Q: What does r2SCAN+D3(BJ) give for XeF4 [I4/m] (at 4 GPa)?
A: The wavenumber of the lowest-lying optical phonon at the Brillouin zone centre (negative if imaginary) is 174.4 cm^-1.

Task: estimate the PBEsol result for YSiO [No. 166].
Answer: wavenumber of the lowest-lying optical phonon at the Brillouin zone centre (negative if imaginary) 129.3 cm^-1, absorption edge at α = 10 μm⁻¹ 1.732 eV, optical reflectance for 589 nm light 38.03 %, index of refraction at 589 nm 3.949, extinction coefficient κ (λ = 589 nm) 0.999 and index of refraction at 193 nm 1.542

Q: What does PET-OMat-S (machine-learned potential) give for NaSbTe2 [R3m]?
A: The wavenumber of the lowest-lying optical phonon at the Brillouin zone centre (negative if imaginary) is 69.80 cm^-1.

Task: estimate the WC result for SrMg2La [Fm-3m].
Answer: wavenumber of the lowest-lying optical phonon at the Brillouin zone centre (negative if imaginary) 106.7 cm^-1

Q: What does PET-OMat-S (machine-learned potential) give for PtNi$_{2}$Ti [No. 123]?
A: The wavenumber of the lowest-lying optical phonon at the Brillouin zone centre (negative if imaginary) is 149.9 cm^-1.

Task: estimate the SevenNet-0 (machine-learned potential) result for CaBF$_{5}$ [No. 31].
Answer: wavenumber of the lowest-lying optical phonon at the Brillouin zone centre (negative if imaginary) -97.61 cm^-1

Task: estimate the PET-MAD-S 1.6 (machine-learned potential) result for PtCdBa [No. 129].
Answer: wavenumber of the lowest-lying optical phonon at the Brillouin zone centre (negative if imaginary) 57.06 cm^-1

Q: What does MACE-MPA-0 (machine-learned potential) give for IrPdSi$_{2}$ [No. 99]?
A: The wavenumber of the lowest-lying optical phonon at the Brillouin zone centre (negative if imaginary) is 94.78 cm^-1.

Task: estimate the MACE-MPA-0 (machine-learned potential) result for NbGeO$_{4}$ [No. 82].
Answer: wavenumber of the lowest-lying optical phonon at the Brillouin zone centre (negative if imaginary) 80.75 cm^-1

Task: estimate the PET-OMAD-S (machine-learned potential) result for Ir$_{5}$Rh$_{3}$ [No. 119].
Answer: wavenumber of the lowest-lying optical phonon at the Brillouin zone centre (negative if imaginary) 116.6 cm^-1

Task: estimate the N12 result for AgZrHf [No. 129].
Answer: wavenumber of the lowest-lying optical phonon at the Brillouin zone centre (negative if imaginary) 65.01 cm^-1

Q: What does PET-OMat-S (machine-learned potential) give for NbScCa$_{2}$O$_{6}$ [No. 123]?
A: The wavenumber of the lowest-lying optical phonon at the Brillouin zone centre (negative if imaginary) is -171.7 cm^-1.

Q: What does LDA give for L12 Pd$_{3}$Ti (+2.4% biaxial strain in the (111) plane)?
A: The wavenumber of the lowest-lying optical phonon at the Brillouin zone centre (negative if imaginary) is 119.1 cm^-1.

Task: estimate the EAM (force field) result for Al$_{6}$CuPt [No. 123].
Answer: wavenumber of the lowest-lying optical phonon at the Brillouin zone centre (negative if imaginary) 109.4 cm^-1

Q: What does rev-vdW-DF2 give for beta-indium(II) selenide (+2% biaxial strain in the (0001) plane)?
A: The wavenumber of the lowest-lying optical phonon at the Brillouin zone centre (negative if imaginary) is 18.58 cm^-1.

Q: What does rVV10 give for C$_{22}$H$_{14}$N$_{2}$ [No. 14] (at 1.5 GPa)?
A: The wavenumber of the lowest-lying optical phonon at the Brillouin zone centre (negative if imaginary) is 46.64 cm^-1.